DFT results

Q: What does DFT (PBE) give for Bi2YO4Cl (P4/mmm) (+0.75% strain applied along the [001] axis)?
A: The static permittivity is 30.2.

Task: estimate the DFT (PBEsol) result for AlCuCoW (P4mm) (+1% strain applied along the [100] axis).
Answer: volume 12.6 Å³/atom

Q: What does PBE0@PBE give for a nanosheet of AlAuSe2 (biaxial strain ε∥ = +1.5%) (remark: doubtful)?
A: The ionization energy is 6.18 eV.

Task: estimate the DFT (r2SCAN) result for ordered InP0.5As0.5 (Pm).
Answer: transverse speed of sound in a polycrystal 2.475 km/s and elastic Debye temperature 273.5 K

Q: What does PBE+D3(BJ) give for VMo2WS8 (Pmm2)?
A: The density of states within about 0.4 eV of the Fermi level is 0.245 states/eV per atom.

Task: estimate the MACE-MPA-0 (machine-learned potential) result for Fe2SnSi (P-6m2).
Answer: shear modulus (Hill average) 66.99 GPa, Young's modulus (Hill average) 170.8 GPa, elastic constant C11 240.3 GPa, elastic constant C12 102.8 GPa, elastic constant C13 74.40 GPa and elastic constant C33 176.0 GPa

Task: estimate the MACE-MPA-0 (machine-learned potential) result for NbNaO2 (P3m1) (remark: doubtful: it relaxed to a cell whose proportions differ from the given one's by over 8%).
Answer: bulk modulus 119 GPa

Q: What does PBE+D3(BJ) give for MoSeTe (R3m) (ε_biax = +2.4% in the (0001) plane, all other strains zero)?
A: The lowest optical phonon at the zone centre (negative if imaginary) is 136.2 cm⁻¹.

Task: estimate the rVV10 result for WMo3Se2Te6 (P3m1) (+0.75% uniaxial strain along [0001]).
Answer: lattice constant a 3.533 Å, lattice constant c 28.18 Å, density 7.607 g/cm³, mean distance to the nearest neighbour 2.706 Å, shortest distance from W to its first shell of neighbours 2.606 Å and longest distance from W to its first shell of neighbours 2.765 Å

Q: What does SCAN give for ZnHgSeTe (Pmm2)?
A: The volume is 28.3 Å³/atom.

Q: What does DFT (PBEsol) give for TiZrS2Se2 (Pm) (+2.4% (100) biaxial strain) (remark: doubtful)?
A: The density of states within about 0.2 eV of the Fermi level is 0.114 states/eV per atom.

Q: What does PET-OMat-S (machine-learned potential) give for CoPt3Si4 (Pm)?
A: The bulk modulus is 181 GPa.